- amorphous Al$_{2}$O$_{3}$ with 7.2×10¹⁴ OH/cm², reaction O-H* + Ru(EtCp)2 → O-Ru(EtCp)* + EtCpH (Ru(EtCp)2 = bis(ethylcyclopentadienyl)ruthenium) at a full inhibitor layer of acetic acid (bound by AcOH + OH* → C2H3O2* + H2O; 5.4 per nm²), less one molecule per cell,, 1.11 nm² cell, gas at 10 Pa: transition-state theory on HSE06-D3(BJ)//r²SCAN+rVV10 (remark: not checked against measurements; from a constrained structure, not a true saddle; one patch of a glass that a learned potential made; the reference layer relaxed to a lower form; the slab has a lower form; with estimated vibrations) log10 of the site-normalized net reaction rate in s⁻¹ at 150 °C, with competing channels neglected -26.0, log10 of the site-normalized net reaction rate in s⁻¹ at 250 °C, with competing channels neglected -21.5, log10 of the site-normalized net reaction rate in s⁻¹ at 350 °C, with competing channels neglected -18.5
- amorphous SiO$_{2}$ with 4.1×10¹⁴ OH/cm², reaction O-H* + AlMe2(OiPr) → O-AlMe(OiPr)* + CH4 (AlMe2(OiPr) = isopropoxodimethylaluminium), 1.45 nm² cell, gas at 10 Pa: transition-state theory on optB88-vdW//r²SCAN+rVV10 (remark: r2SCAN+rVV10 missed its lab check on sticking probabilities; one patch of a glass that a learned potential made; the adsorbed and transition states count from slightly different forms of the surface; the slab has a lower form; with estimated vibrations) log10 of the site-normalized net reaction rate in s⁻¹ at 150 °C, with competing channels neglected 3.2, log10 of the site-normalized net reaction rate in s⁻¹ at 250 °C, with competing channels neglected 4.3, log10 of the site-normalized net reaction rate in s⁻¹ at 350 °C, with competing channels neglected 4.2, log10 of the site-normalized net reaction rate in s⁻¹ at 450 °C, with competing channels neglected 3.9
- bare W(110), reaction HfCp(OMe)3 → Hf(C5H5)(OMe)2* + OMe* (HfCp(OMe)3 = (cyclopentadienyl)trimethoxohafnium) at a full inhibitor layer of butanethiol (bound by BuSH → C4H9* + S* + ½ H2; 2.7 per nm²), 1.48 nm² cell, gas at 10 Pa: transition-state theory on optB88-vdW//r²SCAN+rVV10 (remark: not checked against measurements; no saddle was found; the inhibitors move aside, over an unknown barrier; the product can fall back, so it assumes a further step that takes 1 s; the products lie above the transition state; with estimated vibrations) log10 of the site-normalized net reaction rate in s⁻¹ at 150 °C, with competing channels neglected -18.4, log10 of the site-normalized net reaction rate in s⁻¹ at 250 °C, with competing channels neglected -18.6, log10 of the site-normalized net reaction rate in s⁻¹ at 350 °C, with competing channels neglected -18.6
- amorphous HfO$_{2}$ with 6.7×10¹⁴ OH/cm², reaction [C2H5O]* + Ru(tmm)(CO)3 → [C2H5O]Ru(tmm)(CO)2* + CO (Ru(tmm)(CO)3 = tricarbonyl(trimethylenemethane)ruthenium) at a full inhibitor layer of ethanol (bound by EtOH + OH* → C2H5O* + H2O; 5.9 per nm²), less one molecule per cell,, 1.19 nm² cell, gas at 10 Pa: transition-state theory on HSE06-D3(BJ)//r²SCAN+rVV10 (remark: not checked against measurements; a higher saddle may lie on the way; from a constrained structure, not a true saddle; one patch of a glass that a learned potential made; the constraint may raise the top; with estimated vibrations) log10 of the site-normalized net reaction rate in s⁻¹ at 150 °C, with competing channels neglected -34.3, log10 of the site-normalized net reaction rate in s⁻¹ at 250 °C, with competing channels neglected -27.8, log10 of the site-normalized net reaction rate in s⁻¹ at 350 °C, with competing channels neglected -23.4
- bare Ru(0001) slab, reaction Hf(NEtMe)4 → Hf(NEtMe)3* + NEtMe* (Hf(NEtMe)4 = tetrakis(ethylmethylamido)hafnium) at a full inhibitor layer of acetic acid (bound by AcOH → C2H3O2* + ½ H2; 7.6 per nm²), less one molecule per cell,, 1.57 nm² cell, gas at 10 Pa: transition-state theory on optB88-vdW//r²SCAN+rVV10 (remark: not checked against measurements; from a constrained structure, not a true saddle; the final products' energy is unknown; with estimated vibrations) log10 of the site-normalized net reaction rate in s⁻¹ at 150 °C, with competing channels neglected -41.0, log10 of the site-normalized net reaction rate in s⁻¹ at 250 °C, with competing channels neglected -34.5, log10 of the site-normalized net reaction rate in s⁻¹ at 350 °C, with competing channels neglected -30.0
- a-Si$_{3}$N$_{4}$ slab terminated by NH$_{2}$ (4.3 nm⁻²) and NH (4.3 nm⁻²), reaction N-H* + HfCp2Me2 → N-Hf(C5H5)2Me* + CH4 (HfCp2Me2 = bis(cyclopentadienyl)dimethylhafnium), 1.16 nm² cell, gas at 10 Pa: transition-state theory on optB88-vdW//r²SCAN+rVV10 (remark: r2SCAN+rVV10 missed its lab check on sticking probabilities; its edge-sharing tetrahedra may be unusually reactive; one patch of a glass that a learned potential made; the slab has a lower form) log10 of the site-normalized net reaction rate in s⁻¹ at 150 °C, with competing channels neglected -2.8, log10 of the site-normalized net reaction rate in s⁻¹ at 250 °C, with competing channels neglected -2.9, log10 of the site-normalized net reaction rate in s⁻¹ at 350 °C, with competing channels neglected -2.9, log10 of the site-normalized net reaction rate in s⁻¹ at 450 °C, with competing channels neglected -2.9
- m-ZrO$_{2}$(-111) hydroxylated with 4.5 bridging OH nm⁻², reaction O-H* + HfCl4 → O-HfCl3* + HCl at a full inhibitor layer of (dimethylamino)trimethylsilane (bound by SiMe3(NMe2) + H* → SiC3H9* + C2H7N; 3.0 per nm²), 1.33 nm² cell, gas at 10 Pa: transition-state theory on r²SCAN+rVV10 (remark: not checked against measurements; a higher saddle may lie on the way; from a constrained structure, not a true saddle; the separated products may be too high; the true top may be higher; with estimated vibrations) log10 of the site-normalized net reaction rate in s⁻¹ at 150 °C, with competing channels neglected -20.3, log10 of the site-normalized net reaction rate in s⁻¹ at 250 °C, with competing channels neglected -15.9, log10 of the site-normalized net reaction rate in s⁻¹ at 350 °C, with competing channels neglected -13.0
- clean TiN(100) surface, reaction Mo(NtBu)2(NMe2)2 → Mo(NtBu)2(NMe2)* + NMe2* (Mo(NtBu)2(NMe2)2 = bis(tert-butylimido)bis(dimethylamido)molybdenum) at a full inhibitor layer of butanethiol (bound by BuSH → C4H9S* + ½ H2; 5.6 per nm²), less one molecule per cell,, 1.78 nm² cell, gas at 10 Pa: transition-state theory on r²SCAN+rVV10 (remark: not checked against measurements; a surface atom is drawn up, over an unknown barrier; from a constrained structure, not a true saddle; its electronic state is in doubt; the final products' energy is unknown; the reference layer relaxed to a lower form; with estimated vibrations) log10 of the site-normalized net reaction rate in s⁻¹ at 150 °C, with competing channels neglected -63.3, log10 of the site-normalized net reaction rate in s⁻¹ at 250 °C, with competing channels neglected -52.6, log10 of the site-normalized net reaction rate in s⁻¹ at 350 °C, with competing channels neglected -45.3
- bare Cu(111) slab, reaction C4H9S* + H2O → BuSH + OH* at a full inhibitor layer of butanethiol (bound by BuSH → C4H9S* + ½ H2; 6.1 per nm²), 1.48 nm² cell, gas at 10 Pa: transition-state theory on rev-vdW-DF2//r²SCAN+rVV10 (remark: r2SCAN+rVV10 missed its lab check on layers' densities and losses; a higher saddle may lie on the way) log10 of the site-normalized net reaction rate in s⁻¹ at 150 °C, with competing channels neglected -11.5, log10 of the site-normalized net reaction rate in s⁻¹ at 250 °C, with competing channels neglected -8.4, log10 of the site-normalized net reaction rate in s⁻¹ at 350 °C, with competing channels neglected -6.8, log10 of the site-normalized net reaction rate in s⁻¹ at 450 °C, with competing channels neglected -5.7